Calculations on the silver iridium sulfide AgIrS₂ (P3̄m1) with HISS yield an elastic constant C44 of -2.04 GPa.
With PET-OMAD-S (machine-learned potential), we obtain for intermetallic Ca₅PdCd₄ (P4/mmm) an elastic constant C44 of 26.06 GPa, a Poisson's ratio from the Hill-averaged bulk and shear moduli of 0.288, a polycrystalline longitudinal sound velocity of 3.659 km s⁻¹, a polycrystalline transverse sound velocity of 1.996 km s⁻¹ and a θD^el of 225.4 K.
With PBEsol, we obtain for AuCuO2 (R-3m) (on the lattice of YCuO2) an elastic constant C44 of -17.72 GPa.
Calculations on intermetallic TiRuRhIn (F4̄3m) with PBEsol yield an elastic constant C44 of 101.3 GPa, a Poisson's ratio from the Hill-averaged bulk and shear moduli of 0.304, a polycrystalline longitudinal sound velocity of 5.779 km s⁻¹, a polycrystalline transverse sound velocity of 3.066 km s⁻¹ and a θD^el of 412.5 K.
With EAM (force field), we obtain for intermetallic TiMoCo₃Pt₃ (P4̄m2) an elastic constant C44 of 94.91 GPa, a Poisson's ratio from the Hill-averaged bulk and shear moduli of 0.373, a polycrystalline longitudinal sound velocity of 4.647 km s⁻¹, a polycrystalline transverse sound velocity of 2.093 km s⁻¹ and a θD^el of 292.7 K.
Calculations on intermetallic FeNi₆Zn (P4/mmm) with MACE-MPA-0 (machine-learned potential) yield an elastic constant C44 of 121.3 GPa, a Poisson's ratio from the Hill-averaged bulk and shear moduli of 0.298, a polycrystalline longitudinal sound velocity of 5.862 km s⁻¹, a polycrystalline transverse sound velocity of 3.143 km s⁻¹ and a θD^el of 465.8 K.
Calculations on the yttrium platinum germanide YPt₂Ge₂ (P4/nmm) with PET-OMat-S (machine-learned potential) yield an elastic constant C44 of 42.37 GPa, a Poisson's ratio from the Hill-averaged bulk and shear moduli of 0.421, a polycrystalline longitudinal sound velocity of 3.730 km s⁻¹, a polycrystalline transverse sound velocity of 1.378 km s⁻¹ and a θD^el of 175.3 K.
With PET-OMAD-S+D3(BJ) (machine-learned potential), we obtain for GaGeS3 (P-31m) an elastic constant C44 of 2.89 GPa and a Poisson's ratio from the Hill-averaged bulk and shear moduli of 0.316.
With PET-OMat-S (machine-learned potential), we obtain for intermetallic Co₄ZnAl₃ (P4/mmm) (on the lattice of Co4ZnGa3) an elastic constant C44 of 125.1 GPa, a Poisson's ratio from the Hill-averaged bulk and shear moduli of 0.240, a polycrystalline longitudinal sound velocity of 6.507 km s⁻¹, a polycrystalline transverse sound velocity of 3.805 km s⁻¹ and a θD^el of 549.7 K.
Calculations on the silver calcium aluminum telluride AgCa₂AlTe₄ (I4̄2m) with MACE-MPA-0 (machine-learned potential) yield an elastic constant C44 of 7.89 GPa, a Poisson's ratio from the Hill-averaged bulk and shear moduli of 0.401, a polycrystalline longitudinal sound velocity of 3.248 km s⁻¹, a polycrystalline transverse sound velocity of 1.322 km s⁻¹ and a θD^el of 132.2 K.
Calculations on intermetallic YScPt₂ (P4/mmm) with PET-OMAD-S (machine-learned potential) yield an elastic constant C44 of 44.55 GPa, a Poisson's ratio from the Hill-averaged bulk and shear moduli of 0.353, a polycrystalline longitudinal sound velocity of 3.916 km s⁻¹, a polycrystalline transverse sound velocity of 1.864 km s⁻¹ and a θD^el of 234.5 K.
With PET-OMat-S (machine-learned potential), we obtain for intermetallic Hf₂Al (I4/mmm) an elastic constant C44 of 111.2 GPa, a Poisson's ratio from the Hill-averaged bulk and shear moduli of 0.325, a polycrystalline longitudinal sound velocity of 3.972 km s⁻¹, a polycrystalline transverse sound velocity of 2.024 km s⁻¹ and a θD^el of 247.4 K.